DFT results

With HSE06, we obtain for an In_P (q = 0) center (site 1 of 2) in In3AlP3As in Cm (vs. pure elements, 32 atoms/cell) (remark: doubtful: it includes the strain energy of another functional's geometry) a defect formation energy of 3.3 eV. With r²SCAN+D3(BJ), we obtain for a neutral I vacancy in CaI2 in R-3m (36-atom cell, I-rich) a defect formation energy of 4.1 eV. Calculations on a V_Sc (q = 0) center (next to 7 Al, 1 In and 6 Sc) in intermetallic Sc6InAl5 in Immm (vs. pure elements, 24 atoms/cell) with PET-OMAD-S (machine-learned potential) yield a defect formation energy of 1.2 eV. Calculations on a V_In (q = 0) center in intermetallic ZrPtIn in F-43m (vs. pure elements, 24 atoms/cell) with r2SCAN yield a defect formation energy of 2.6 eV. With PBEsol+D3, we obtain for an In_S (q = 0) center (site 2 of 4) in InGa3S4 (indium gallium sulfide) in R3m (vs. pure elements, 32 atoms/cell) (remark: doubtful: it includes the strain energy of another functional's geometry) a defect formation energy of 2.9 eV. Calculations on a N_i (q = 0) center in CaGa2SiN4 in I-42m (vs. pure elements, 32 atoms/cell) with HSE06 yield a defect formation energy of 3.8 eV. Calculations on a V_Sn (q = 0) center (next to 2 Ge and 2 Si) in Sn3GeSi2 in I-4m2 (vs. pure elements, 30 atoms/cell) with SCAN+rVV10 (remark: doubtful: it includes the strain energy of another functional's geometry) yield a defect formation energy of 3.3 eV. Calculations on a W_Mo (q = 0) center in intermetallic TaWMo2 in P4/mmm (vs. pure elements, 32 atoms/cell) with r²SCAN+D3(BJ)-ATM yield a defect formation energy of 0.1 eV.